Computed values

DFT (r2SCAN) run on Zr2Zn3Ga3 in Pmmm finished: reflectance at 450 nm = 56 %, reflectance at 550 nm = 53 %, reflectance at 633 nm = 48 %, reflectance at 650 nm = 47 %
DFT (r2SCAN) run on Tl3Ho in #221 finished: reflectance at 450 nm = 65 %, reflectance at 550 nm = 73 %, reflectance at 633 nm = 77 %, reflectance at 650 nm = 76 %
DFT (r2SCAN) run on Ru3ZrY2 in #65 finished: reflectance at 450 nm = 38 %, reflectance at 550 nm = 45 %, reflectance at 633 nm = 51 %, reflectance at 650 nm = 51 %
DFT (r2SCAN) run on SnV4GeC2 in #187 finished: reflectance at 450 nm = 46 %, reflectance at 550 nm = 52 %, reflectance at 633 nm = 50 %, reflectance at 650 nm = 50 %
DFT (r2SCAN) run on Sc3OsAl3Si2 in P-62m finished: reflectance at 450 nm = 56 %, reflectance at 550 nm = 46 %, reflectance at 633 nm = 50 %, reflectance at 650 nm = 50 %
DFT (r2SCAN) run on RhTi2Zr in #71 finished: reflectance at 450 nm = 52 %, reflectance at 550 nm = 60 %, reflectance at 633 nm = 62 %, reflectance at 650 nm = 63 %
DFT (r2SCAN) run on Mg14ZrNi in P-6m2 finished: reflectance at 450 nm = 71 %, reflectance at 550 nm = 73 %, reflectance at 633 nm = 74 %, reflectance at 650 nm = 74 %
DFT (r2SCAN) run on CdPd2Zr in #225 finished: reflectance at 450 nm = 39 %, reflectance at 550 nm = 39 %, reflectance at 633 nm = 34 %, reflectance at 650 nm = 33 %
DFT (r2SCAN) run on Cu2Pt8Ti in #12 finished: reflectance at 450 nm = 64 %, reflectance at 550 nm = 70 %, reflectance at 633 nm = 69 %, reflectance at 650 nm = 69 %
DFT (r2SCAN) run on InGa6Al in P4/mmm finished: reflectance at 450 nm = 92 %, reflectance at 550 nm = 93 %, reflectance at 633 nm = 92 %, reflectance at 650 nm = 92 %
DFT (r2SCAN) run on NiFeCr in #107 finished: reflectance at 450 nm = 55 %, reflectance at 550 nm = 59 %, reflectance at 633 nm = 61 %, reflectance at 650 nm = 62 %
DFT (r2SCAN) run on AgPd4Te in #11 finished: reflectance at 450 nm = 53 %, reflectance at 550 nm = 54 %, reflectance at 633 nm = 58 %, reflectance at 650 nm = 59 %